## Ge0.896Sn0.104Se (Pnma), disordered solid solution
r²SCAN+rVV10 results
⟨dNN(Ge–Se)⟩: 2.56 Å
⟨dNN(Sn–Se)⟩: 2.76 Å

## CaLu0.25Al1.75O4 (Pnma), disordered solid solution
r²SCAN results
⟨dNN(Lu–O)⟩: 2.15 Å
⟨dNN(Al–O)⟩: 1.95 Å

## Fe0.25Mn0.75Al6 (Cmcm), disordered solid solution
r²SCAN results
⟨dNN(Fe–Al)⟩: 2.53 Å
⟨dNN(Mn–Al)⟩: 2.54 Å

## Pb0.875Ni0.125S (Fm-3m), disordered solid solution
r²SCAN+rVV10 results
⟨dNN(Pb–S)⟩: 2.98 Å
⟨dNN(Ni–S)⟩: 2.80 Å

## Ti0.75Hf0.25B2 (P6/mmm), disordered solid solution
r²SCAN results
⟨dNN(Ti–B)⟩: 2.41 Å
⟨dNN(Hf–B)⟩: 2.44 Å

## Au0.254Ag0.746 (Fm-3m), disordered solid solution
r²SCAN results
mean separation between nearest-neighbor gold atoms: 2.92 Å
⟨dNN(Au–Ag)⟩: 2.90 Å
mean separation between nearest-neighbor silver atoms: 2.90 Å

## B0.967In0.033P (P63mc), random alloy
r²SCAN results
⟨dNN(B–P)⟩: 1.98 Å
⟨dNN(In–P)⟩: 2.34 Å

## Nb0.233Ta0.767C (Fm-3m), random alloy
r²SCAN results
⟨dNN(Nb–C)⟩: 2.25 Å
⟨dNN(Ta–C)⟩: 2.23 Å